Relaxed structures from a DFT study of an adlayer of NH2 on Al-terminated NiAl(100)

They can include metastable forms and reference structures, such as a clean host or a free molecule. Learned potentials proposed many of the starting structures, and made any amorphous part.

A slab (Al48H24N12Ni36), relaxed in rev-vdW-DF2 with the first 48 atoms held:
120
Lattice="10.3862 0 0 -3.9947 9.5872 0 0 0 25" pbc="T T F"
Al 1.997 0.4 6
Al 5.992 1.198 6
Al -0.399 1.997 6
Al 3.595 2.796 6
Al 7.59 3.595 6
Al 1.198 4.394 6
Al 5.193 5.193 6
Al -1.198 5.992 6
Al 2.796 6.791 6
Al 6.791 7.59 6
Al 0.399 8.389 6
Al 4.394 9.188 6
Ni 0 0 7.44
Ni 3.995 0.799 7.44
Ni 7.989 1.598 7.44
Ni 1.598 2.397 7.44
Ni 5.593 3.196 7.44
Ni -0.799 3.995 7.44
Ni 3.196 4.794 7.44
Ni 7.19 5.593 7.44
Ni 0.799 6.392 7.44
Ni 4.794 7.19 7.44
Ni -1.598 7.989 7.44
Ni 2.397 8.788 7.44
Al 1.997 0.4 8.881
Al 5.992 1.198 8.881
Al -0.399 1.997 8.881
Al 3.595 2.796 8.881
Al 7.59 3.595 8.881
Al 1.198 4.394 8.881
Al 5.193 5.193 8.881
Al -1.198 5.992 8.881
Al 2.796 6.791 8.881
Al 6.791 7.59 8.881
Al 0.399 8.389 8.881
Al 4.394 9.188 8.881
Ni 0 0 10.321
Ni 3.995 0.799 10.321
Ni 7.989 1.598 10.321
Ni 1.598 2.397 10.321
Ni 5.593 3.196 10.321
Ni -0.799 3.995 10.321
Ni 3.196 4.794 10.321
Ni 7.19 5.593 10.321
Ni 0.799 6.392 10.321
Ni 4.794 7.19 10.321
Ni -1.598 7.989 10.321
Ni 2.397 8.788 10.321
Al 1.999 0.399 11.713
Al -0.401 2.004 11.713
Al 7.594 3.594 11.713
Al 5.191 5.193 11.712
Al 2.796 6.79 11.715
Al 0.399 8.386 11.715
Al 5.996 1.195 11.757
Al 3.594 2.795 11.755
Al 1.196 4.395 11.755
Al -1.197 5.992 11.754
Al 6.793 7.594 11.755
Al 4.393 9.185 11.758
Ni 0.018 0.029 13.14
Ni 3.985 0.782 13.143
Ni 8.004 1.61 13.15
Ni 5.612 3.21 13.145
Ni 3.192 4.808 13.147
Ni 7.186 5.576 13.136
Ni 4.795 7.176 13.146
Ni 1.584 2.383 13.152
Ni -0.806 3.997 13.162
Ni 0.807 6.402 13.155
Ni -1.591 7.993 13.154
Ni 2.386 8.752 13.161
Al 2.019 0.399 14.561
Al -0.4 2.008 14.577
Al 7.587 3.575 14.564
Al 5.204 5.194 14.557
Al 2.829 6.775 14.574
Al 0.387 8.374 14.574
Al 5.919 1.175 14.693
Al 3.611 2.848 14.686
Al 1.178 4.394 14.722
Al -1.248 6.008 14.731
Al 6.733 7.634 14.706
Al 4.349 9.257 14.705
N 7.135 0.443 16.023
N 4.764 2.023 16.02
N 2.358 3.551 16.02
N 0.005 5.262 16.032
N -2.493 6.783 16.015
N 5.55 8.467 16.004
N 2.066 0.511 16.415
N 7.497 3.476 16.424
N 5.29 5.234 16.442
N 2.885 6.894 16.442
N -0.368 1.944 16.46
H 2.063 2.709 16.537
H 7.314 6.115 16.547
N 0.446 8.343 16.464
H 7.406 1.271 16.575
H 4.138 1.452 16.605
H 5.39 2.575 16.62
H 0.539 5.943 16.582
H 4.948 7.889 16.608
H 6.024 9.167 16.586
H 2.805 4.187 16.689
H -0.474 4.635 16.688
H -2.153 7.498 16.668
H 2.777 9.313 16.662
H 2.045 7.397 16.775
H 1.194 0.812 16.862
H 8.364 3.31 16.929
H 6.946 4.213 16.873
H 4.857 6.052 16.868
H 9.235 1.577 16.999
H 0.102 2.654 17.022
H 4.939 4.423 16.957
H 3.008 6.064 17.02
H -0.217 7.786 17.003
H 0.625 9.201 16.985
H -1.404 9.436 16.978

A slab (Al48H24N12Ni36), relaxed in rev-vdW-DF2 with the first 48 atoms held:
120
Lattice="10.3862 0 0 -3.9947 9.5872 0 0 0 25" pbc="T T F"
Al 1.997 0.4 6
Al 5.992 1.198 6
Al -0.399 1.997 6
Al 3.595 2.796 6
Al 7.59 3.595 6
Al 1.198 4.394 6
Al 5.193 5.193 6
Al -1.198 5.992 6
Al 2.796 6.791 6
Al 6.791 7.59 6
Al 0.399 8.389 6
Al 4.394 9.188 6
Ni 0 0 7.44
Ni 3.995 0.799 7.44
Ni 7.989 1.598 7.44
Ni 1.598 2.397 7.44
Ni 5.593 3.196 7.44
Ni -0.799 3.995 7.44
Ni 3.196 4.794 7.44
Ni 7.19 5.593 7.44
Ni 0.799 6.392 7.44
Ni 4.794 7.19 7.44
Ni -1.598 7.989 7.44
Ni 2.397 8.788 7.44
Al 1.997 0.4 8.881
Al 5.992 1.198 8.881
Al -0.399 1.997 8.881
Al 3.595 2.796 8.881
Al 7.59 3.595 8.881
Al 1.198 4.394 8.881
Al 5.193 5.193 8.881
Al -1.198 5.992 8.881
Al 2.796 6.791 8.881
Al 6.791 7.59 8.881
Al 0.399 8.389 8.881
Al 4.394 9.188 8.881
Ni 0 0 10.321
Ni 3.995 0.799 10.321
Ni 7.989 1.598 10.321
Ni 1.598 2.397 10.321
Ni 5.593 3.196 10.321
Ni -0.799 3.995 10.321
Ni 3.196 4.794 10.321
Ni 7.19 5.593 10.321
Ni 0.799 6.392 10.321
Ni 4.794 7.19 10.321
Ni -1.598 7.989 10.321
Ni 2.397 8.788 10.321
Al 2.003 0.406 11.71
Al -0.408 1.997 11.719
Al 3.597 2.808 11.747
Al 7.581 3.583 11.73
Al 1.196 4.38 11.747
Al 5.196 5.185 11.719
Al 2.8 6.799 11.709
Al 6.778 7.582 11.746
Al 0.409 8.403 11.695
Al 4.403 9.194 11.747
Al 6 1.21 11.777
Al -1.206 5.982 11.755
Ni 1.591 2.38 13.136
Ni 0.825 6.375 13.114
Ni 4.78 7.177 13.136
Ni -1.624 8.007 13.114
Ni 0.01 0.017 13.159
Ni 4.009 0.835 13.162
Ni 8.007 1.595 13.174
Ni 5.581 3.21 13.175
Ni -0.819 3.966 13.178
Ni 3.207 4.81 13.159
Ni 7.17 5.563 13.177
Ni 2.423 8.815 13.161
Al 0.345 8.31 14.391
Al 2.014 0.394 14.561
Al -0.369 1.988 14.571
Al 7.567 3.563 14.593
Al 5.172 5.218 14.571
Al 2.784 6.806 14.561
Al 3.577 2.79 14.716
Al 1.2 4.439 14.674
Al -1.221 5.964 14.702
Al 6.826 7.612 14.673
Al 4.39 9.173 14.716
Al 5.73 0.814 15.18
N 2.315 3.539 16.007
N 0.04 5.267 16.03
N -2.35 6.861 16.03
N 5.564 8.295 16.007
N 7.355 0.487 16.147
N 4.802 2.186 16.149
N 0.756 8.927 16.122
H 7.946 1.274 16.431
N -0.259 2.112 16.441
H 5.294 3.038 16.436
N 5.242 5.365 16.441
N 2.121 0.3 16.465
H 1.599 2.957 16.482
N 7.605 3.615 16.483
N 2.653 6.868 16.465
H 5.301 7.41 16.48
H 0.469 6.016 16.587
H -1.824 7.545 16.586
H 1.352 8.245 16.627
H -0.102 9.215 16.628
H 2.774 4.124 16.713
H -0.29 4.544 16.68
H 7.494 6.279 16.68
H 5.928 8.942 16.715
H -1.062 2.567 16.883
H 5.97 4.804 16.89
H 2.161 1.194 16.955
H 0.078 1.342 17.014
H 4.327 1.812 16.979
H 8.079 4.337 17.024
H 4.403 5.393 17.014
H 2.396 6.015 16.964
H 3.458 7.257 16.96
H -2.564 9.321 16.961
H 3.198 9.495 16.979
H 7.156 2.961 17.122

A slab (Al48H24N12Ni36), relaxed in rev-vdW-DF2 with the first 48 atoms held:
120
Lattice="10.3862 0 0 -3.9947 9.5872 0 0 0 25" pbc="T T F"
Al 1.997 0.4 6
Al 5.992 1.198 6
Al -0.399 1.997 6
Al 3.595 2.796 6
Al 7.59 3.595 6
Al 1.198 4.394 6
Al 5.193 5.193 6
Al -1.198 5.992 6
Al 2.796 6.791 6
Al 6.791 7.59 6
Al 0.399 8.389 6
Al 4.394 9.188 6
Ni 0 0 7.44
Ni 3.995 0.799 7.44
Ni 7.989 1.598 7.44
Ni 1.598 2.397 7.44
Ni 5.593 3.196 7.44
Ni -0.799 3.995 7.44
Ni 3.196 4.794 7.44
Ni 7.19 5.593 7.44
Ni 0.799 6.392 7.44
Ni 4.794 7.19 7.44
Ni -1.598 7.989 7.44
Ni 2.397 8.788 7.44
Al 1.997 0.4 8.881
Al 5.992 1.198 8.881
Al -0.399 1.997 8.881
Al 3.595 2.796 8.881
Al 7.59 3.595 8.881
Al 1.198 4.394 8.881
Al 5.193 5.193 8.881
Al -1.198 5.992 8.881
Al 2.796 6.791 8.881
Al 6.791 7.59 8.881
Al 0.399 8.389 8.881
Al 4.394 9.188 8.881
Ni 0 0 10.321
Ni 3.995 0.799 10.321
Ni 7.989 1.598 10.321
Ni 1.598 2.397 10.321
Ni 5.593 3.196 10.321
Ni -0.799 3.995 10.321
Ni 3.196 4.794 10.321
Ni 7.19 5.593 10.321
Ni 0.799 6.392 10.321
Ni 4.794 7.19 10.321
Ni -1.598 7.989 10.321
Ni 2.397 8.788 10.321
Al 1.99 0.4 11.713
Al -0.395 1.996 11.715
Al 7.591 3.597 11.716
Al 5.19 5.197 11.715
Al 2.8 6.784 11.713
Al 0.4 8.39 11.709
Al 5.995 1.203 11.752
Al 3.591 2.801 11.758
Al 1.202 4.392 11.755
Al -1.202 5.987 11.755
Al 6.788 7.592 11.755
Al 4.4 9.186 11.758
Ni 3.974 0.792 13.134
Ni 8.016 1.616 13.145
Ni 5.6 3.227 13.145
Ni 0.803 6.401 13.133
Ni -1.591 7.997 13.133
Ni 2.399 8.766 13.134
Ni 0.011 0.007 13.176
Ni 1.584 2.382 13.157
Ni -0.803 3.982 13.153
Ni 3.198 4.806 13.176
Ni 7.18 5.584 13.153
Ni 4.785 7.172 13.158
Al 0.412 8.407 14.545
Al 2.018 0.38 14.563
Al 5.995 1.203 14.63
Al -0.404 1.99 14.584
Al 7.599 3.609 14.562
Al 5.188 5.186 14.585
Al 2.77 6.803 14.563
Al 3.615 2.779 14.734
Al 1.197 4.36 14.71
Al -1.165 6.041 14.727
Al 6.761 7.576 14.711
Al 4.37 9.199 14.734
N 7.157 0.439 16.004
N 4.843 1.982 16.004
N 2.386 3.553 16.038
N 0.028 5.21 16.013
N -2.392 6.823 16.013
N 5.558 8.362 16.038
N 1.969 0.301 16.437
N 7.545 3.528 16.419
N 2.716 6.727 16.438
N 0.475 8.502 16.415
N -0.378 1.938 16.471
N 5.13 5.19 16.471
H 4.556 1.181 16.584
H 7.45 1.254 16.561
H 5.481 2.566 16.561
H 1.983 2.805 16.615
H -0.496 4.6 16.648
H 0.624 5.837 16.576
H 7.633 6.103 16.647
H -2.042 7.613 16.577
H 5.022 7.703 16.614
H 2.534 9.453 16.585
H 1.127 0.815 16.746
H 2.769 4.263 16.672
H 3.514 6.149 16.746
H 6.066 8.991 16.672
H 8.363 3.233 16.946
H 6.953 4.168 16.943
H 0.942 7.716 16.869
H -0.431 8.632 16.869
H 2.749 0.677 16.978
H 9.319 1.425 17.019
H 4.919 4.359 17.022
H 2.761 7.592 16.978
H 0.009 2.679 17.054
H 5.666 5.834 17.053

A slab (Al48H24N12Ni36), relaxed in rev-vdW-DF2 with the first 48 atoms held:
120
Lattice="10.3862 0 0 -3.9947 9.5872 0 0 0 25" pbc="T T F"
Al 1.997 0.4 6
Al 5.992 1.198 6
Al -0.399 1.997 6
Al 3.595 2.796 6
Al 7.59 3.595 6
Al 1.198 4.394 6
Al 5.193 5.193 6
Al -1.198 5.992 6
Al 2.796 6.791 6
Al 6.791 7.59 6
Al 0.399 8.389 6
Al 4.394 9.188 6
Ni 0 0 7.44
Ni 3.995 0.799 7.44
Ni 7.989 1.598 7.44
Ni 1.598 2.397 7.44
Ni 5.593 3.196 7.44
Ni -0.799 3.995 7.44
Ni 3.196 4.794 7.44
Ni 7.19 5.593 7.44
Ni 0.799 6.392 7.44
Ni 4.794 7.19 7.44
Ni -1.598 7.989 7.44
Ni 2.397 8.788 7.44
Al 1.997 0.4 8.881
Al 5.992 1.198 8.881
Al -0.399 1.997 8.881
Al 3.595 2.796 8.881
Al 7.59 3.595 8.881
Al 1.198 4.394 8.881
Al 5.193 5.193 8.881
Al -1.198 5.992 8.881
Al 2.796 6.791 8.881
Al 6.791 7.59 8.881
Al 0.399 8.389 8.881
Al 4.394 9.188 8.881
Ni 0 0 10.321
Ni 3.995 0.799 10.321
Ni 7.989 1.598 10.321
Ni 1.598 2.397 10.321
Ni 5.593 3.196 10.321
Ni -0.799 3.995 10.321
Ni 3.196 4.794 10.321
Ni 7.19 5.593 10.321
Ni 0.799 6.392 10.321
Ni 4.794 7.19 10.321
Ni -1.598 7.989 10.321
Ni 2.397 8.788 10.321
Al 1.997 0.399 11.714
Al -0.399 1.997 11.714
Al 7.59 3.595 11.714
Al 5.193 5.193 11.714
Al 2.796 6.791 11.714
Al 0.4 8.388 11.714
Al 5.992 1.199 11.756
Al 3.595 2.797 11.756
Al 1.199 4.395 11.756
Al -1.198 5.993 11.756
Al 6.791 7.591 11.756
Al 4.394 9.189 11.756
Ni 3.988 0.783 13.146
Ni 1.592 2.382 13.146
Ni -0.806 3.979 13.145
Ni 7.185 5.577 13.146
Ni 4.787 7.175 13.145
Ni 2.391 8.773 13.146
Ni 0.005 0.017 13.153
Ni 7.995 1.617 13.152
Ni 5.598 3.213 13.153
Ni 3.201 4.812 13.152
Ni 0.804 6.409 13.153
Ni -1.592 8.008 13.152
Al 1.988 0.409 14.568
Al -0.408 2.006 14.567
Al 7.58 3.605 14.568
Al 5.185 5.202 14.567
Al 2.787 6.801 14.568
Al 0.391 8.398 14.567
Al 6.016 1.183 14.707
Al 3.621 2.782 14.706
Al 1.222 4.379 14.707
Al -1.173 5.978 14.706
Al 6.815 7.575 14.707
Al 4.419 9.174 14.706
N 7.21 0.371 16.013
N 4.809 1.963 16.015
N 2.417 3.567 16.013
N 0.015 5.159 16.015
N -2.377 6.763 16.013
N 5.608 8.355 16.015
N 1.961 0.3 16.447
N -0.436 1.9 16.447
N 7.554 3.496 16.447
N 5.156 5.096 16.447
N 2.76 6.691 16.447
N 0.363 8.292 16.447
H 7.752 0.993 16.628
H 4.272 1.321 16.605
H 5.352 2.579 16.634
H 1.889 2.921 16.609
H 2.958 4.188 16.628
H -0.521 4.516 16.605
H 0.558 5.774 16.634
H 7.482 6.117 16.609
H -1.836 7.384 16.628
H 5.071 7.712 16.605
H 6.151 8.97 16.633
H 2.688 9.313 16.609
H 0.192 1.17 16.799
H 8.198 2.779 16.799
H 5.785 4.366 16.799
H 3.405 5.974 16.799
H 0.991 7.561 16.799
H -1.389 9.17 16.799
H 2.126 1.131 17.017
H -0.242 2.73 17.01
H 7.719 4.327 17.017
H 5.35 5.926 17.01
H 2.925 7.522 17.017
H 0.557 9.122 17.01

A slab (Al48H26N13Ni36), relaxed in rev-vdW-DF2 with the first 48 atoms held:
123
Lattice="10.3862 0 0 -3.9947 9.5872 0 0 0 25" pbc="T T F"
Al 1.997 0.4 6
Al 5.992 1.198 6
Al -0.399 1.997 6
Al 3.595 2.796 6
Al 7.59 3.595 6
Al 1.198 4.394 6
Al 5.193 5.193 6
Al -1.198 5.992 6
Al 2.796 6.791 6
Al 6.791 7.59 6
Al 0.399 8.389 6
Al 4.394 9.188 6
Ni 0 0 7.44
Ni 3.995 0.799 7.44
Ni 7.989 1.598 7.44
Ni 1.598 2.397 7.44
Ni 5.593 3.196 7.44
Ni -0.799 3.995 7.44
Ni 3.196 4.794 7.44
Ni 7.19 5.593 7.44
Ni 0.799 6.392 7.44
Ni 4.794 7.19 7.44
Ni -1.598 7.989 7.44
Ni 2.397 8.788 7.44
Al 1.997 0.4 8.881
Al 5.992 1.198 8.881
Al -0.399 1.997 8.881
Al 3.595 2.796 8.881
Al 7.59 3.595 8.881
Al 1.198 4.394 8.881
Al 5.193 5.193 8.881
Al -1.198 5.992 8.881
Al 2.796 6.791 8.881
Al 6.791 7.59 8.881
Al 0.399 8.389 8.881
Al 4.394 9.188 8.881
Ni 0 0 10.321
Ni 3.995 0.799 10.321
Ni 7.989 1.598 10.321
Ni 1.598 2.397 10.321
Ni 5.593 3.196 10.321
Ni -0.799 3.995 10.321
Ni 3.196 4.794 10.321
Ni 7.19 5.593 10.321
Ni 0.799 6.392 10.321
Ni 4.794 7.19 10.321
Ni -1.598 7.989 10.321
Ni 2.397 8.788 10.321
Al 1.976 0.413 11.692
Al -0.419 2.01 11.716
Al 3.599 2.815 11.74
Al 7.576 3.605 11.731
Al 1.196 4.381 11.74
Al 5.227 5.17 11.738
Al 2.825 6.772 11.682
Al 6.775 7.579 11.741
Al 0.392 8.394 11.739
Al 4.406 9.196 11.74
Al 5.977 1.17 11.792
Al -1.178 6.017 11.792
Ni 10.371 0.022 13.145
Ni 3.9 0.842 13.119
Ni 1.572 2.403 13.146
Ni 0.908 6.369 13.096
Ni -1.675 8.059 13.121
Ni 2.459 8.696 13.095
Ni 7.976 1.62 13.16
Ni 5.595 3.121 13.227
Ni -0.825 3.998 13.157
Ni 3.229 4.8 13.153
Ni 7.261 5.62 13.227
Ni 4.801 7.158 13.154
Al -0.373 1.98 14.547
Al 0.402 8.386 14.474
Al 1.981 0.412 14.568
Al 7.581 3.602 14.596
Al 5.197 5.191 14.556
Al 2.805 6.785 14.577
Al 3.523 2.804 14.705
Al 1.159 4.447 14.671
Al 6.755 7.656 14.706
Al 4.328 9.203 14.671
Al 5.933 1.326 15.097
Al -1.34 6.004 15.094
N -0.335 7.368 15.91
N 1.062 9.46 15.906
N 2.326 3.645 16.01
N 5.528 8.447 16.011
N 7.46 0.703 16.072
N -0.18 4.826 16.065
N 4.787 2.414 16.19
N 7.601 6.636 16.19
H 8.236 1.314 16.342
H -0.467 3.881 16.332
H 4.195 0.07 16.429
N -0.303 1.919 16.425
N 5.08 5.266 16.445
H 0.502 7.122 16.449
H -0.849 8.089 16.431
H 1.61 8.779 16.444
N 2.184 0.279 16.472
H 4.952 3.395 16.452
N 7.663 3.549 16.49
H 6.758 6.106 16.45
N 2.602 6.924 16.472
H 1.73 3.048 16.597
H 2.888 4.252 16.617
H 5.184 7.708 16.634
H 5.844 9.245 16.579
H 7.187 0.208 16.928
H 0.451 1.463 16.929
H 0.168 5.264 16.925
H 4.314 5.79 16.866
H 2.404 1.124 17.005
H 4.404 1.941 17.015
H -0.971 2.388 17.042
H 6.94 3.027 16.985
H 7.846 4.422 16.984
H -2.497 7.173 17.014
H 3.209 7.51 17.049
H -2.518 9.357 17.007
H 2.294 6.14 17.051
H 5.691 4.861 17.153

A slab (Al48H26N13Ni36), relaxed in rev-vdW-DF2 with the first 48 atoms held:
123
Lattice="10.3862 0 0 -3.9947 9.5872 0 0 0 25" pbc="T T F"
Al 1.997 0.4 6
Al 5.992 1.198 6
Al -0.399 1.997 6
Al 3.595 2.796 6
Al 7.59 3.595 6
Al 1.198 4.394 6
Al 5.193 5.193 6
Al -1.198 5.992 6
Al 2.796 6.791 6
Al 6.791 7.59 6
Al 0.399 8.389 6
Al 4.394 9.188 6
Ni 0 0 7.44
Ni 3.995 0.799 7.44
Ni 7.989 1.598 7.44
Ni 1.598 2.397 7.44
Ni 5.593 3.196 7.44
Ni -0.799 3.995 7.44
Ni 3.196 4.794 7.44
Ni 7.19 5.593 7.44
Ni 0.799 6.392 7.44
Ni 4.794 7.19 7.44
Ni -1.598 7.989 7.44
Ni 2.397 8.788 7.44
Al 1.997 0.4 8.881
Al 5.992 1.198 8.881
Al -0.399 1.997 8.881
Al 3.595 2.796 8.881
Al 7.59 3.595 8.881
Al 1.198 4.394 8.881
Al 5.193 5.193 8.881
Al -1.198 5.992 8.881
Al 2.796 6.791 8.881
Al 6.791 7.59 8.881
Al 0.399 8.389 8.881
Al 4.394 9.188 8.881
Ni 0 0 10.321
Ni 3.995 0.799 10.321
Ni 7.989 1.598 10.321
Ni 1.598 2.397 10.321
Ni 5.593 3.196 10.321
Ni -0.799 3.995 10.321
Ni 3.196 4.794 10.321
Ni 7.19 5.593 10.321
Ni 0.799 6.392 10.321
Ni 4.794 7.19 10.321
Ni -1.598 7.989 10.321
Ni 2.397 8.788 10.321
Al 2.05 0.408 11.748
Al -0.376 2.009 11.698
Al 7.579 3.603 11.713
Al 1.206 4.358 11.73
Al 5.193 5.21 11.71
Al 2.796 6.792 11.699
Al 6.751 7.585 11.733
Al 0.38 8.396 11.716
Al 5.99 1.206 11.841
Al 3.596 2.77 11.779
Al -1.202 5.995 11.769
Al 4.392 9.19 11.757
Ni 0.056 0.03 13.121
Ni 8.087 1.627 13.091
Ni 5.554 3.294 13.13
Ni -0.806 4 13.14
Ni 3.186 4.814 13.149
Ni 0.84 6.309 13.089
Ni -1.716 7.971 13.123
Ni 1.588 2.378 13.179
Ni 7.2 5.603 13.183
Ni 4.754 7.182 13.158
Ni 2.4 8.714 13.152
Ni 4.066 0.849 13.417
Al 0.333 8.285 14.358
Al -0.41 1.981 14.543
Al 7.54 3.544 14.499
Al 2.023 0.402 14.625
Al 5.167 5.229 14.554
Al 2.767 6.803 14.592
Al 1.185 4.397 14.695
Al 6.694 7.674 14.708
Al 4.175 9.368 14.698
Al 3.748 2.829 14.793
Al -1.263 6.09 15.13
N 5.439 8.536 15.94
N 2.398 3.591 15.991
N -0.202 7.518 16.008
Al 5.237 0.5 16.052
N -0.127 4.87 16.089
N 7.143 0.54 16.19
N -2.768 6.705 16.15
H 7.326 1.557 16.32
N -0.421 2.015 16.429
N 4.797 2.306 16.378
N 7.443 3.473 16.372
H -0.409 3.909 16.373
N 5.155 5.311 16.445
N 1.998 0.417 16.513
H 5.722 2.767 16.505
H 6.844 6.083 16.468
N 2.739 6.938 16.489
H 0.617 7.187 16.525
H 5.837 9.282 16.524
H 1.969 2.853 16.567
H 2.867 4.244 16.63
H 4.952 7.878 16.563
H -0.752 8.163 16.581
H 0.458 1.654 16.823
H 6.976 4.275 16.802
H 4.498 6.025 16.783
H 8.322 3.334 16.871
H 0.281 5.293 16.93
H 9.196 1.611 16.963
H 4.979 4.466 16.986
H -2.512 7.28 16.96
H 2.457 7.793 16.974
H -2.685 9.443 17.02
H 7.386 0.101 17.086
H 2.854 0.405 17.088
H 2.501 6.156 17.103
H 4.271 2.384 17.254
N 0.754 9.477 17.772
H 0.64 8.539 18.148
H 5.09 0.482 18.534

A slab (Al48H26N13Ni36), relaxed in rev-vdW-DF2 with the first 48 atoms held:
123
Lattice="10.3862 0 0 -3.9947 9.5872 0 0 0 25" pbc="T T F"
Al 1.997 0.4 6
Al 5.992 1.198 6
Al -0.399 1.997 6
Al 3.595 2.796 6
Al 7.59 3.595 6
Al 1.198 4.394 6
Al 5.193 5.193 6
Al -1.198 5.992 6
Al 2.796 6.791 6
Al 6.791 7.59 6
Al 0.399 8.389 6
Al 4.394 9.188 6
Ni 0 0 7.44
Ni 3.995 0.799 7.44
Ni 7.989 1.598 7.44
Ni 1.598 2.397 7.44
Ni 5.593 3.196 7.44
Ni -0.799 3.995 7.44
Ni 3.196 4.794 7.44
Ni 7.19 5.593 7.44
Ni 0.799 6.392 7.44
Ni 4.794 7.19 7.44
Ni -1.598 7.989 7.44
Ni 2.397 8.788 7.44
Al 1.997 0.4 8.881
Al 5.992 1.198 8.881
Al -0.399 1.997 8.881
Al 3.595 2.796 8.881
Al 7.59 3.595 8.881
Al 1.198 4.394 8.881
Al 5.193 5.193 8.881
Al -1.198 5.992 8.881
Al 2.796 6.791 8.881
Al 6.791 7.59 8.881
Al 0.399 8.389 8.881
Al 4.394 9.188 8.881
Ni 0 0 10.321
Ni 3.995 0.799 10.321
Ni 7.989 1.598 10.321
Ni 1.598 2.397 10.321
Ni 5.593 3.196 10.321
Ni -0.799 3.995 10.321
Ni 3.196 4.794 10.321
Ni 7.19 5.593 10.321
Ni 0.799 6.392 10.321
Ni 4.794 7.19 10.321
Ni -1.598 7.989 10.321
Ni 2.397 8.788 10.321
Al 2.022 0.401 11.721
Al -0.383 2.011 11.704
Al 7.582 3.594 11.718
Al 1.2 4.364 11.743
Al 5.199 5.203 11.707
Al 2.789 6.809 11.715
Al 6.764 7.582 11.736
Al 0.397 8.386 11.718
Al 5.998 1.206 11.829
Al 3.592 2.791 11.754
Al -1.202 5.989 11.765
Al 4.394 9.184 11.756
Ni 0.038 0.015 13.13
Ni 8.086 1.614 13.105
Ni 5.553 3.27 13.132
Ni 3.208 4.835 13.134
Ni 0.816 6.317 13.121
Ni -1.673 7.983 13.11
Ni 3.979 0.819 13.238
Ni 1.597 2.363 13.164
Ni -0.824 4.005 13.175
Ni 7.191 5.586 13.161
Ni 4.775 7.168 13.154
Ni 2.426 8.764 13.211
Al 0.369 8.355 14.39
Al -0.376 1.978 14.548
Al 7.52 3.522 14.531
Al 2.02 0.369 14.612
Al 5.179 5.191 14.566
Al 2.784 6.81 14.588
Al 3.669 2.753 14.704
Al 1.214 4.409 14.687
Al 6.74 7.622 14.695
Al 4.275 9.326 14.715
Al -1.107 6.086 15.055
N 2.442 3.643 15.956
N -0.114 7.494 16.013
N 5.525 8.469 15.958
Al 5.454 0.495 16.094
N -0.102 4.833 16.117
N -2.66 6.625 16.067
N 7.328 0.563 16.235
H 7.615 1.562 16.318
N 4.665 2.183 16.325
H 7.093 5.872 16.345
N -0.295 1.927 16.403
N 7.574 3.437 16.411
H -0.316 3.844 16.352
N 5.045 5.139 16.446
N 2.08 0.349 16.498
H 3.065 4.24 16.518
N 2.766 6.885 16.484
H 0.751 7.175 16.466
H 5.877 9.257 16.521
H 1.986 2.964 16.581
H 5.094 3.09 16.553
H 5.05 7.799 16.578
H -0.645 8.093 16.646
H 4.458 5.885 16.834
H 0.553 1.591 16.866
H 8.246 4.027 16.901
H -2.439 7.156 16.916
H 2.954 0.263 17.038
H 9.32 2.093 17.044
H 6.777 3.28 17.023
H 0.314 5.245 16.96
H 2.626 7.747 17.014
H -2.622 9.41 17.016
H 7.604 0.132 17.125
H 3.952 2.05 17.052
H 5.815 4.948 17.084
H 2.498 6.102 17.083
N 0.897 9.437 17.777
H 0.91 8.487 18.143
H 5.139 0.473 18.552
